A two-dimensional structure of Zr3Cl2F4 was studied in PET-MAD-S 1.6+D3(BJ) (machine-learned potential) (remark: doubtful: the cell and its end members may not have kept one structure), where its energy of mixing from ZrCl2 and ZrF2 as such sheets equals -44.54 meV/atom.